| Compound | Symmetry | Functional | Calculated band gap, with any spin-orbit shift, less the depth of the self-trapped hole's level [eV] |
|---|---|---|---|
| InSb3S6 | Cmc21 | derived from HSE06, and from the study of self-trapping (r2SCAN+rVV10, with the carrier's self-interaction removed), with any spin-orbit correction | 1.30 |
| BGO (bismuth germanate) | - | derived from HSE06, and from the study of self-trapping (r2SCAN, with the carrier's self-interaction removed), with any spin-orbit correction | 3.58 |
| Y6WO12 | R-3 | derived from HSE06, and from the study of self-trapping (r2SCAN+rVV10, with the carrier's self-interaction removed), with any spin-orbit correction | 2.50 |
| K4CuCl5 | P2/c | derived from HSE06, and from the study of self-trapping (r2SCAN, with the carrier's self-interaction removed), with any spin-orbit correction | 2.54 |
| Na2Se2O5 | P21/m | derived from HSE06, and from the study of self-trapping (r2SCAN, with the carrier's self-interaction removed), with any spin-orbit correction | 2.36 |
| Rb8HBr4F3 | R-3m | derived from HSE06, and from the study of self-trapping (r2SCAN+rVV10, with the carrier's self-interaction removed), with any spin-orbit correction | 3.15 |
| Ga2(NH2)F5 | C2 | derived from HSE06, and from the study of self-trapping (r2SCAN, with the carrier's self-interaction removed), with any spin-orbit correction | 2.19 |
| BaLa2O4 | Fd-3m | derived from HSE06, and from the study of self-trapping (r2SCAN, with the carrier's self-interaction removed), with any spin-orbit correction | 3.56 |
| KLiCuPO4 | P21 | derived from HSE06, and from the study of self-trapping (r2SCAN, with the carrier's self-interaction removed), with any spin-orbit correction | 2.25 |
| KNaTiO2(O2) | C2/c | derived from HSE06, and from the study of self-trapping (r2SCAN, with the carrier's self-interaction removed), with any spin-orbit correction | 1.90 |
| Na3AgAl4O8 | P-4 | derived from HSE06, and from the study of self-trapping (r2SCAN, with the carrier's self-interaction removed), with any spin-orbit correction | 1.83 |
| La3InO6 | Cmc21 | derived from HSE06, and from the study of self-trapping (r2SCAN+rVV10, with the carrier's self-interaction removed), with any spin-orbit correction | 2.69 |
| K3H(CO3) | R-3c | derived from HSE06, and from the study of self-trapping (r2SCAN+rVV10, with the carrier's self-interaction removed), with any spin-orbit correction | 4.57 |
| Na7Mg8CdOF23 | P1 | derived from HSE06, and from the study of self-trapping (r2SCAN+rVV10, with the carrier's self-interaction removed), with any spin-orbit correction | 1.82 |
| Cs2CuAlCl6 | C2/c | derived from HSE06, and from the study of self-trapping (r2SCAN, with the carrier's self-interaction removed), with any spin-orbit correction | 2.51 |
| KScOF2 | P4/mmm | derived from HSE06, and from the study of self-trapping (r2SCAN, with the carrier's self-interaction removed), with any spin-orbit correction | 2.98 |
| KGaO2 | Pbca | derived from HSE06, and from the study of self-trapping (r2SCAN, with the carrier's self-interaction removed), with any spin-orbit correction | 2.96 |
| Ca11CdW2O12F12 | P1 | derived from HSE06, and from the study of self-trapping (r2SCAN+rVV10, with the carrier's self-interaction removed), with any spin-orbit correction | 2.21 |
| dicalcium aluminate | Ima2 | derived from HSE06, and from the study of self-trapping (r2SCAN, with the carrier's self-interaction removed), with any spin-orbit correction | 3.73 |
| InAs3O9 | Pna21 | derived from HSE06, and from the study of self-trapping (r2SCAN, with the carrier's self-interaction removed), with any spin-orbit correction | 2.32 |
| Na2MgGeO4 | Pc | derived from HSE06, and from the study of self-trapping (r2SCAN, with the carrier's self-interaction removed), with any spin-orbit correction | 3.17 |
| Ge3F8 | P21/c | derived from HSE06, and from the study of self-trapping (r2SCAN+rVV10, with the carrier's self-interaction removed), with any spin-orbit correction | 2.38 |
| Na2MgSiO4 | Pc | derived from HSE06, and from the study of self-trapping (r2SCAN, with the carrier's self-interaction removed), with any spin-orbit correction | 3.45 |
| Na3GaSiO5 | Pna21 | derived from HSE06, and from the study of self-trapping (r2SCAN, with the carrier's self-interaction removed), with any spin-orbit correction | 2.47 |